Computed values

Crystal  Method  Remark  Result
gas-phase oxidative addition CuCp + CH3OH → CuH(CH3O)Cp  CCSD(T)//ωB97X-D3(BJ)  the same calculation in ωB97M-V missed its lab check on activation energies; its basis overbinds saddles with such heavy atoms, so the barrier is probably too low  ΔH‡ (298 K, singlet path, vs. separated reactants) 48.7 kJ mol⁻¹
protonolysis reaction MoBr4 + HN(CH3)2 → Mo(N(CH3)2)Br3 + HBr in the gas phase  r2SCAN-D4//ωB97X-D3(BJ)  the same calculation in ωB97M-V missed its lab check on activation energies; the saddle lies below the separated products  enthalpy of activation at 298 K (triplet pathway, from separated reactants) 14.0 kJ mol⁻¹
reaction of NbCl5 with CH3SH to form Nb(CH3S)Cl4 and HCl in the gas phase  ωB97M-V//ωB97X-D3(BJ)  this method missed its lab check on activation energies  ΔH‡ (298 K, singlet path, vs. separated reactants) 17.6 kJ mol⁻¹
bimolecular gas-phase exchange AlH(CH3)2 + SiH(CH3)3 → AlH2(CH3) + Si(CH3)4  PBE0-D3(BJ)//ωB97X-D3(BJ)  not checked against measurements  ΔH‡ (298 K, singlet path, vs. separated reactants) 77.4 kJ mol⁻¹
the gas-phase protolysis Ti(CH3)Cl3 + (CH3)2NNH2 → Ti(CH3N(CH3)NH)Cl3 + CH4  CCSD(T)//ωB97X-D3(BJ)  the same calculation in ωB97M-V missed its lab check on activation energies; its basis overbinds saddles with such heavy atoms, so the barrier is probably too low  ΔH‡ (298 K, singlet path, vs. separated reactants) 28.1 kJ mol⁻¹
reaction of SiCl3F with HF to form SiCl2F2 and HCl in the gas phase  PBE0-D3(BJ)//ωB97X-D3(BJ)  the same calculation in ωB97M-V missed its lab check on activation energies  ΔH‡ (298 K, singlet path, vs. separated reactants) 108.7 kJ mol⁻¹
gas-phase abstraction W((CH3)3CN)2(N(CH3)2)2 + CH3 → W(CH3C(CH2)(CH3)N)((CH3)3CN)(N(CH3)2)2 + CH4  PW6B95-D3(BJ)//ωB97X-D3(BJ)  the same calculation in ωB97M-V missed its lab check on activation energies  enthalpy barrier at 298 K with respect to the free reactants on the doublet potential energy surface 38.2 kJ mol⁻¹
gas-phase addition RuO4 + SiCl(CH3)3 → RuO3(Si(CH3)3(O))Cl  ωB97M-V//ωB97X-D3(BJ)  not checked against measurements  ΔH‡ (298 K, singlet path, vs. separated reactants) 140.8 kJ mol⁻¹